Computed values

[ωB97M-V//r2SCAN+rVV10] amorphous form of HfF4, reaction Hf(OCH3)* + 3 F* → Hf vacancy + HfF3(OCH3)(g) at a top Hf atom (originally bonded to 6 F), surface unit cell of 1.39 nm² (remark: not checked against measurements; one site of one small amorphous model): desorption energy of the etch product = 3.38 eV
[ωB97M-V//r2SCAN+rVV10] fluorinated α-Al2O3(0001), with 15.3 F per nm², reaction Al(CF3COO)* + 2 F* → Al vacancy + AlF2(CF3COO)(g) at a top Al atom (originally bonded to 3 O and 3 F), 1.37 nm² cell (remark: not checked against measurements): desorption energy of the etch product = 3.72 eV
[HSE06-D3(BJ)//r2SCAN+rVV10] amorphous HfO2 with 6.7 F per nm², reaction Hf(acac)2* + 2 F* → Hf vacancy + HfF2(acac)2(g) at a top Hf atom (originally bonded to 5 F and 1 O), 1.19 nm² cell (remark: not checked against measurements; a state may be metastable; crowded by its periodic images; one patch of a glass that a learned potential made; the surface is metastable, as it has a lower form): desorption energy of the etch product = 4.14 eV
[RPBE//r2SCAN+rVV10] δ-ZnCl2(100), reaction Zn(C2H5)* + Cl* → Zn vacancy + ZnCl(C2H5)(g) at a top Zn atom (originally bonded to 4 Cl), 1.82 nm² cell (remark: not checked against measurements): desorption energy of the etch product = 0.27 eV
[ωB97M-V//r2SCAN+rVV10] InF3 (01-12), reaction InBr3* → In vacancy + InBr3(g) at a top In atom (originally bonded to 6 F), surface unit cell of 1.17 nm² (remark: not checked against measurements; a state may be metastable): desorption energy of the etch product = 2.94 eV
[HSE06-D3(BJ)//r2SCAN+rVV10] bare wurtzite ZnO(10-10), reaction ZnCl2(CO)2* + 2 H* (on O) → Zn vacancy holding 2 H + ZnCl2(CO)2(g) at a top Zn atom (originally bonded to 3 O), 1.34 nm² cell (remark: not checked against measurements; a state may be metastable): desorption energy of the etch product = 3.19 eV
[ωB97M-V//r2SCAN+rVV10] amorphous AlF3, reaction Al(NMe2)* + 2 F* → Al vacancy + AlF2(NMe2)(g) at a top Al atom (originally bonded to 5 F), 1.39 nm² cell (remark: not checked against measurements; one site of one small amorphous model): desorption energy of the etch product = 4.20 eV
[HSE06-D3(BJ)//r2SCAN+rVV10] NiCl2 (10-14), reaction Ni(CH3)* + Cl* → Ni vacancy + NiCl(CH3)(g) at a top Ni atom (originally bonded to 5 Cl), surface unit cell of 1.44 nm² (remark: not checked against measurements; another spin state is close in energy): desorption energy of the etch product = 2.56 eV
[RPBE//r2SCAN+rVV10] amorphous form of HfOF2, reaction Hf(hfac)* + 3 F* → Hf vacancy + HfF3(hfac)(g) at a top Hf atom (originally bonded to 6 F), surface unit cell of 1.39 nm² (remark: not checked against measurements; a state may be metastable; one site of one small amorphous model): desorption energy of the etch product = 0.60 eV
[ωB97M-V//r2SCAN+rVV10] MgCl2 (10-14), reaction Mg(OiPr)* + Cl* → Mg vacancy + MgCl(OiPr)(g) at a top Mg atom (originally bonded to 5 Cl), surface unit cell of 1.56 nm² (remark: not checked against measurements): desorption energy of the etch product = 3.95 eV
[r2SCAN+rVV10] CoCl2(10-14), reaction Co(CO)2* + 2 Cl* → Co vacancy + CoCl2(CO)2(g) at a top Co atom (originally bonded to 5 Cl), 1.49 nm² cell (remark: not checked against measurements; another spin state is close in energy): desorption energy of the etch product = 1.66 eV
[rev-vdW-DF2//r2SCAN+rVV10] fluorinated monoclinic HfO2(-111), with 18.3 F per nm², reaction Hf(NH3)2* + 4 F* → Hf vacancy + HfF4(NH3)2(g) at a top Hf atom (originally bonded to already come out onto the surface, 6.3 Å from its site, and has 6 F), in a rebuilt form of the surface, 1.31 nm² cell (remark: not checked against measurements; the surface has many rebuilt forms, and lower ones may exist; the surface is metastable, as it has a lower form): desorption energy of the etch product = 3.19 eV